Simulation summary

Compound	Space group	System	Theory	Remark	Magnetic moment [μB/atom]	experiment
NiPtFeMn	P4mm	-	DFT (PBEsol)	-	1.83	-
AuNi3	Imm2	+1% biaxial strain parallel to (010)	DFT-LDA	-	0.39	unstrained Ni0.75Au0.25 (alloy, Fm-3m): saturation moment per atom = 0.32 μB (quenched solid solution, from saturation magnetisation extrapolated to 0 K)
PbFeRu2	Fm-3m	-	DFT (PBE)	-	1.06	-
MnNiGaSn	F-43m	-	MS2	-	1.00	-
Re3Mn3In2C2	P4mm	-0.5% biaxial strain in the (110) plane	DFT (PBEsol)	not the ground state	0.64	-
lanthanum manganite (LaMnO3)	Pm-3m	under 3 GPa pressure	DFT (PBE)	-	0.73	-
Ni2PdCo	Pmm2	+2.4% biaxial strain parallel to (010)	TPSS	-	0.89	-
Ta7Co3B8	P6/mmm	-	DFT (PBE)	-	0.01	-
Ni5Pt3CoFe3	Pmm2	-	DFT-LDA	-	1.23	-
NaLiCoF4	P4122	-	r2SCAN meta-GGA	-	0.00	-
MoSeO4	P2/m	-	MS2	-	0.00	-
Mn3B	Cmcm	on the lattice of Re3B	LDA (VWN)	-	1.89	-